Computed values

PbHfSe3 (P-1, triclinic) by r²SCAN+rVV10+SOC (remark: doubtful: it includes the strain energy of another functional's geometry) => enthalpy of formation -1.0 eV per atom